DFT results

Within AM05, Al3Cd3SbAs2Se3 in #8 (remark: doubtful: it includes the strain energy of another functional's geometry) is found to have an excess enthalpy over a mechanical mixture of R3m CdAlAsSe and R3m CdAlSbSe of 0.125 meV atom⁻¹.